{"formula": "Ba₂Ga₃Si", "sg": "P6/mmm", "case": "-1% biaxial strain in the (11-20) plane", "xc": "PET-OMat-S (machine-learned potential)", "strain energy Es [meV per atom]": 1.605, "average in-plane stress (tensile positive) [GPa]": -0.907}
{"formula": "RbK₂ReO₄", "sg": "I-4", "case": "-0.8% biaxial strain in the (001) plane", "xc": "SevenNet-0 (machine-learned potential)", "strain energy Es [meV per atom]": 0.407, "average in-plane stress (tensile positive) [GPa]": -0.388}
{"formula": "CZTSe", "sg": "I-42m", "case": "+1% biaxial strain in the (110) plane", "xc": "r2SCAN meta-GGA", "strain energy Es [meV per atom]": 1.657, "average in-plane stress (tensile positive) [GPa]": 1.146}
{"formula": "CuAl2-type Ta₂Ni", "case": "+1.5% biaxial strain in the (001) plane", "xc": "PET-MAD-S 1.6 (machine-learned potential)", "strain energy Es [meV per atom]": 7.584, "average in-plane stress (tensile positive) [GPa]": 5.227}
{"formula": "scandium tantalate", "sg": "C2/c", "case": "-1.2% biaxial strain in the (001) plane", "xc": "r2SCAN meta-GGA", "strain energy Es [meV per atom]": 2.659, "average in-plane stress (tensile positive) [GPa]": -3.300}
{"formula": "2H-silicon carbide", "case": "+0.8% biaxial strain in the (11-20) plane", "xc": "GFN1-xTB (tight binding)", "strain energy Es [meV per atom]": 2.051, "average in-plane stress (tensile positive) [GPa]": 3.615}
{"formula": "Au₂ZnSiS₄", "sg": "Pmn2₁", "case": "-1.2% biaxial strain in the (001) plane", "xc": "PET-OMAD-S+D3(BJ) (machine-learned potential)", "strain energy Es [meV per atom]": 1.837, "average in-plane stress (tensile positive) [GPa]": -1.299}
{"formula": "RbKSb₂S₄", "sg": "C2", "case": "-0.8% biaxial strain in the (001) plane", "xc": "r²SCAN+SOC", "strain energy Es [meV per atom]": 0.423, "average in-plane stress (tensile positive) [GPa]": -0.273}
{"formula": "BiSbOS₂", "sg": "P4/nmm", "case": "-1.5% biaxial strain in the (001) plane", "xc": "DFT-LDA", "strain energy Es [meV per atom]": 6.382, "average in-plane stress (tensile positive) [GPa]": -3.371}
{"formula": "BeCd₃S₂Se₂", "sg": "R3m", "case": "-0.5% biaxial strain in the (10-10) plane", "xc": "r²SCAN+rVV10", "strain energy Es [meV per atom]": 0.340, "average in-plane stress (tensile positive) [GPa]": -0.458}
{"formula": "SrCaS₂", "sg": "R-3m", "case": "+1% biaxial strain in the (10-10) plane", "xc": "SCAN+rVV10", "strain energy Es [meV per atom]": 1.969, "average in-plane stress (tensile positive) [GPa]": 1.199}
{"formula": "wurtzite GaN", "sg": "P63mc", "case": "+1.5% shear strain between [0001] and [1-100]", "xc": "GFN1-xTB (tight binding)", "strain energy Es [meV per atom]": 0.386, "shear stress [GPa]": 0.632}